DFT results

HF/a-HfO2 at 3.3 HF adsorbed per nm², with 6.7 OH per nm² before adsorption, 1.20 nm² supercell
functional: r2SCAN+rVV10
remark: a rebuilt layer, which a real surface needn't reach; from a provisional projection; one patch of a glass that a learned potential made
mean ICOHP of the intact O–Hf back bonds before modification, for surface O bonded to 1 H of the added atoms: -4.98 eV
mean ICOHP of the intact O–Hf back bonds after modification, for surface O bonded to 1 added H: -3.90 eV